Simulation summary

DFT-r2SCAN gives LaNiZn (space group C2/m) a C11 of 77.8 GPa, a C12 of 67.6 GPa, a C13 of 53.1 GPa, a C22 of 106 GPa, a C23 of 69.7 GPa and a C33 of 96.8 GPa.
r2SCAN+U+rVV10 gives CsCo2ScCl8 (space group C2/m) an effective hole mass 16° away from the [101] direction of 4.8 m₀, a mh* (∥ b) of 18 m₀ and an effective hole mass 21° away from the [10−1] direction of 23 m₀.
DFT-r2SCAN gives CoRhPt2 (space group P4mm) a volume per atom of 14.0 Å³ per atom.
r2SCAN + spin-orbit coupling predicts that Fe15Si (space group Pm-3m) has a spin magnetization of 2.44 T.
r2SCAN shifted to the HSE06 gap predicts that TiO2 (space group Pnma) has a n(0) of 2.22, an optical dielectric constant of 4.92, a 589 nm refractive index of 2.29, a long-wavelength birefringence of 0.349, a birefringence at a wavelength of 589 nm of 0.384 and a νd of 24. In experiments on TiO2 (phase not stated), the refractive index is 2.71 (polymorph) and the size of the birefringence is 0.287 (single crystal). In experiments on TiO2 (rutile, P42/mnm), the electronic permittivity is 7.3 (square of refractive index).
DFT-r2SCAN gives CuInZrSe3 (space group P2_1/m) an E above hull of 61 meV atom⁻¹, an E_coh of 4.22 eV per atom and a mass density of 5.72 g/cm3.
DFT-r2SCAN predicts that CrMnGaC (space group R3m) has a closest Cr–C contact distance of 1.95 Å, a closest Mn–C contact distance of 2.01 Å and a closest Cr–Ga contact distance of 2.65 Å.
r2SCAN shifted to the HSE06 gap gives Ba3CrN4 (space group Pbca) a computed onset energy in excess of the band gap Eg of 0.10 eV, a direct absorption onset at α = 10 μm⁻¹ of 2.69 eV, a direct contribution to the absorption coefficient at 589 nm of 0.00 per μm and an ideal solar conversion efficiency of a 0.5 micron thick PV cell without phonon-assisted absorption of 14.0 %.
r2SCAN+rVV10 predicts that NaAcSiSe4 (space group P2_1/m) has an average QTAIM charge of Na of 0.89 e, an average QTAIM charge of Ac of 2.02 e, an average QTAIM charge of Si of 2.25 e and an average QTAIM charge of Se of -1.29 e.
DFT-r2SCAN predicts that LaMoB3 (space group P2_1/m) has a L* of 76, an a* (CIELAB colour) of 1, a b* of 0.00 and a chroma C* of 1.
DFT-r2SCAN predicts that Hg2Mo2O7 (space group P-1) has a volume per atom of 15.1 Å³ per atom.
DFT-r2SCAN predicts that Y6SbO12 (space group R-3) has a free-carrier plasma frequency of 0.70 eV, an RMS Fermi velocity of 0.73 ×10⁵ m/s, a ρλ of 80.7 ×10⁻¹⁶ Ω m², a minimum plasma energy ħω_p of 0.47 eV, a maximum plasma frequency of 0.79 eV and a product of resistivity and electron mean free path along the most favourable axis of 64.0 ×10⁻¹⁶ Ω m².
DFT-r2SCAN gives Ni2IrCu2Zn2 (space group C2/m) a shear modulus of 63.7 GPa, an elastic modulus of 171 GPa, a negative ratio of transverse to axial strain of 0.35, a mass density of 11.1 g/cm3, a hydrostatic bulk modulus of 185 GPa and a universal elastic anisotropy index of 1.8.
DFT-r2SCAN gives La4AgN2 (space group Cmcm) a closest La–N contact distance of 2.51 Å and a closest La–Ag contact distance of 3.04 Å.
r2SCAN + spin-orbit coupling predicts that Ba2ThBe2As4 (space group C2/m) has a hole-band spin splitting of 0.00 meV, a valence-band spin-splitting coefficient α of 0.00 eV Å, a conduction band spin-splitting energy of 0.00 meV and a spin-splitting parameter α of the conduction band of 0.00 eV Å.
DFT-r2SCAN gives CeIr3Si2 (space group Imma) a density of states at the Fermi level of 0.53 per eV per atom.
r2SCAN+U predicts that FeNpO4 (space group P21/c) has a density of states effective mass for electrons of 6.5 m₀, an electron effective density of states (Nc) at 300 K of 4.1e+20 per cm³, a gap to the next-higher conduction band in the same spin channel of 0.06 eV, a hole effective mass mh* of 5.2 m₀, a hole DOS effective mass of 12 m₀ and a valence band effective density of states Nv at 300 K of 1.1e+21 per cm³.
r2SCAN+U gives weberite-type Ag2NiCrF7 a hydrostatic pressure coefficient of the energy gap of -13.9 meV/GPa, a computed ∂Eg/∂(ln V) of 1.22 eV, a computed hydrostatic deformation potential of the lowest direct gap (dE/d ln V) of 1.22 eV, a logarithmic volume derivative of the magnetic moment of 0.05 and a hydrostatic bulk modulus of 87.1 GPa.
DFT-r2SCAN gives MnRhZn6 (space group P-6m2) a Mn 3d PDOS at EF (states/eV/Mn atom) of 0.42, a Rh 4d PDOS at EF (states/eV/Rh atom) of 0.52 and a Zn 3d PDOS at EF (states/eV/Zn atom) of 0.008.
DFT-r2SCAN predicts that HfPd4In3 (space group I4/mmm) has a hafnium 5d occupation number per atom of 2.8, a normalized first moment of the occupied Hf 5d projected density of states about EF of -3.03 eV, a palladium 4d occupation number per atom of 9.3, a normalized first moment of the occupied Pd 4d projected density of states about EF of -3.57 eV, an indium 5s occupation number per atom of 1.0 and a normalized first moment of the occupied In 5s projected density of states about EF of -6.68 eV.
r2SCAN+U+rVV10 gives KCuVBr5 (space group C2/c) a density of states effective mass for electrons of 1.6 m₀, an electron effective density of states (Nc) at 300 K of 5e+19 per cm³, a gap to the next-higher conduction band in the same spin channel of 0.03 eV, a ΔE from CBM to opposite-spin CBM of 1.85 eV, a hole effective mass mh* of 1.5 m₀ and a hole DOS effective mass of 0.74 m₀.
DFT-r2SCAN gives AlPO4 (space group C2) an E(VB) − E(VB−1) of 0.00 eV.
DFT-r2SCAN predicts that Ca2InSnN (space group P4/mmm) has a volume per atom of 21.7 Å³ per atom.
r2SCAN+rVV10 shifted to the HSE06 gap predicts that Rb2CeSc2Se6 (space group C2/m) has a n(0) of 2.39, an optical dielectric constant of 5.69, a 589 nm refractive index of 2.70, a long-wavelength birefringence of 0.284, a birefringence at a wavelength of 589 nm of 0.543 and a direct absorption onset at α = 1 μm⁻¹ of 2.34 eV.